{"formula": "MgO (magnesia)", "sg": "Fm-3m, No. 225", "case": "nitrogen-for-oxygen substitution (N(O)), charge +2, spin 1/2, about C2v symmetry, nucleus: Mg with 5 O at 2.01 to 2.11 Å and 1 N at 2.33 Å, 2.33 Å from the atom with the most spin, mean of 2 alike", "xc": "PBEsol on HSE06 geometries", "remark": "this charge is never the stable one; the isotropic part lacks core polarization", "isotropic HFCC of magnesium-25 [MHz]": -0.89, "magnesium-25 anisotropic HFCC b defined by A∥ = a_iso + 2b [MHz]": -0.86}